Calculated properties

SnGe4SeTe4 (space group R3m), (11-20) surface, 8.4 Å film / DFT (PBEsol) / specific surface energy: 0.34 J m-2
MgSiO3 (space group R3c), (11-20) surface, 7.3 Å film / DFT (PBEsol) / conduction band minimum below the vacuum level: 3.16 eV
SnGeO4 (space group P-42_1m), In_Sn, substitution level 1/4 / DFT (PBEsol) / a-axis length: 4.618 Å / cell length c: 6.144 Å / ⟨d⟩ from the doped site to its 6 NNs: 2.119 Å / per-atom volume change ΔV/V0: 1.294 %
CaPd2Ge2 (space group I4/mmm), (100) surface, 4.4 Å film / DFT (PBE) / mean NN distance: 2.569 Å / distance between the top and bottom atomic planes of the slab: 2.655 Å / minimum distance between any two atoms: 2.486 Å
TaSiC2 (space group R3m) / PET-MAD-S 1.6 (machine-learned potential) / bulk elastic modulus: 207 GPa
CuPt-ordered In2AsSb, (11-20) surface plane, 4.5 Å thick / DFT (PBE) / specific surface energy: 0.33 J m-2
Hf2TiN3 (space group Immm), (001) surface, 9.4 Å film / DFT (PBEsol) / specific surface energy: 3.12 J m-2
FeMgClI2Br, 2D form / hybrid DFT (HSE06) / largest on-site spin moment: 3.608 μB
FeScCl6, 2D form / DFT (PBE) / mean NN distance: 2.422 Å / thickness t measured between outermost atomic centres: 2.808 Å / a-axis length: 6.333 Å / average bond length from Sc to its 6 closest atoms: 2.501 Å / average bond length from Fe to its 6 closest atoms: 2.411 Å
CoCO3 (space group R-3c) / B3LYP / calculated HOMO-LUMO energy gap ΔEHL: 4.280 eV / largest on-site spin moment: 2.715 μB
chalcopyrite SnZnAs2 / r2SCAN+D3(BJ) / formation energy: -0.25 eV atom⁻¹ [measured: formation enthalpy -58.6 kJ/mol]
zinc-blende GaN (space group F-43m), (110) surface plane, 7.9 Å thick / PBE0@PBE / calculated Eg (direct): 3.534 eV [measured: bulk GaN (cubic, F-43m): band gap 3.3 eV]
Sn3CSi12 (space group P3m1) / PET-OMat-S (machine-learned potential) / stiffness matrix element C44: 40.36 GPa / maximum zone-centre phonon frequency ω_max of the modelled cell: 606.8 cm-1 / mixing enthalpy with respect to P3m1 SnSi3 and P3m1 CSi3: 12.38 meV per atom / Poisson's ratio νH in the Hill approximation: 0.262 / polycrystalline longitudinal elastic wave velocity vl: 6.304 km/s / transverse wave speed cT in a polycrystalline solid: 3.583 km/s
In2AsP (space group P3m1), (11-20) surface, 6.3 Å film / DFT (LDA) / conduction band minimum below the vacuum level: 4.46 eV
rock-salt AlN / PET-OMAD-S+D3(BJ) (machine-learned potential) / bulk elastic modulus: 266 GPa [measured: bulk modulus 221 GPa (rock-salt, high-pressure phase, zero-pressure value, energy-dispersive XRD)]
Ni2LuB2C (space group I4/mmm), Cu_Ni, 10% Cu substitution / DFT (PBEsol) / a-axis length: 3.433 Å / cell length c: 10.52 Å / ⟨d⟩ from the doped site to its 4 NNs: 2.129 Å / per-atom volume change ΔV/V0: 0.608 %
Sn2SSe2Te (space group P3m1), neutral V_Te, 24-atom simulation cell, with respect to the elemental phases / PBE+D3(BJ) / formation energy: 0.63 eV
Mo4Ta (space group Fmmm), (010) surface plane, 6.8 Å thick / DFT (PBE) / specific surface energy: 2.81 J m-2
FeNi (space group P-6m2), (11-20) surface plane, 8.6 Å thick / DFT (PBEsol) / mean NN distance: 2.428 Å / distance between the top and bottom atomic planes of the slab: 7.420 Å / minimum distance between any two atoms: 2.407 Å
Ge4SSe3 (space group Pm) / rVV10 / formation energy: -0.30 eV atom⁻¹
HgGeSe2 (space group Pmn2_1), (100) surface plane, 5.9 Å thick / PW91 / work function Φ: 5.42 eV
Se (space group P3_121), neutral Se_i, referenced to the elemental phases, 27 atoms per supercell, biaxial ε∥ = -0.8% in (0001) / PBE+D3(BJ) (remark: doubtful: it includes the strain energy of another functional's geometry) / formation energy: 1.61 eV
Sc3C2F (space group P-3m1), (11-20) surface plane, 9.9 Å thick / DFT (PBEsol) / calculated electronic band gap: 0.44 eV
Al2InScO6 (space group R3), Cd_Al (site 1 of 2), substitution level 1/8 / MACE-MPA-0 (machine-learned potential) / ΔE_sub: 6.16 eV